DFT results

| compound | symmetry | case | method | remark | cleavage energy E<sub>cl</sub> [J m-2] |
|---|---|---|---|---|---|
| InGa3Se4 | P2/m | sheet, 1 layer | rVV10 | - | 0.3 |
| NbS<sub>3</sub>-I | P-1 | freestanding sheet, 1 layer | r2SCAN+D3(BJ) | - | 0.4 |
| HgI<sub>2</sub> | I4<sub>1</sub>/amd | freestanding sheet, 2 layers | rVV10 | - | 0.4 |
| InClBr2 | C2 | sheet, 3 layers | HSE06+D3 | - | 0.1 |
| ZrSn<sub>2</sub>S<sub>4</sub>Se<sub>2</sub> | C2/m | freestanding sheet, 1 layer | HSE06+D3 | - | 0.2 |
| ZrSnS<sub>2</sub>Te<sub>2</sub> | Pm | freestanding sheet, 2 layers | rVV10 | doubtful | 0.4 |
| InGaSe<sub>3</sub> | C2/m | freestanding sheet, 1 layer | PET-OMat-S+D3(BJ) (machine-learned potential) | - | 0.4 |
| AuHS | Aem2 | sheet, 1 layer | HSE06+D3 | - | 0.3 |
| Ge2SeTe | Pmc21 | sheet, 1 layer | rev-vdW-DF2 | - | 0.4 |
| TlGeF<sub>2</sub>Br | P2<sub>1</sub>/m | freestanding sheet, 3 layers | rVV10 | doubtful: differences from other cells or methods may come from unequal k-meshes, smearings or other settings | 0.4 |
| Hf<sub>2</sub>TaS<sub>5</sub>Te | Cm | freestanding sheet, 1 layer | rVV10 | - | 0.4 |
| Sb<sub>2</sub>AsS<sub>2</sub> | C2/m | freestanding sheet, 1 layer | r2SCAN+D3(BJ) | - | 0.5 |
| NbS<sub>2</sub> | P-6m2 | freestanding sheet, 4 layers | rVV10 | doubtful | 0.5 |
| LaBrI<sub>2</sub> | Cmcm | freestanding sheet, 2 layers | MACE-MPA-0+D3(BJ) (machine-learned potential) | - | 0.2 |
| NbSeSI<sub>2</sub> | P-1 | freestanding sheet, 1 layer | HSE06+D3 | - | 0.2 |
| Mo<sub>4</sub>S<sub>5</sub>Se<sub>2</sub>Te | Pm | freestanding sheet, 1 layer | r2SCAN+D3(BJ) | - | 0.4 |
| TeSe2 | C2/m | sheet, 1 layer | rVV10 | - | 0.5 |
| ZrSe2 | R-3m | sheet, 4 layers | r2SCAN+D3(BJ)-ATM | - | 0.3 |
| Bi2PoSe2 | R3m | sheet, 3 layers | PET-MAD-S 1.6+D3(BJ) (machine-learned potential) | - | 0.5 |
| Sn3ZnO4 | Amm2 | sheet, 1 layer | r2SCAN+D3(BJ) | - | 0.4 |
| MnPSe<sub>4</sub> | C2/m | freestanding sheet, 2 layers | rVV10 | - | 0.4 |
| Re<sub>2</sub>SSe<sub>3</sub> | P-1 | freestanding sheet, 3 layers | rVV10 | - | 0.5 |
| PbZnO2 | P4mm | sheet, 1 layer | rev-vdW-DF2 | - | 0.3 |
| MnPdTe<sub>2</sub> | R3m | freestanding sheet, 1 layer | rVV10 | - | 0.5 |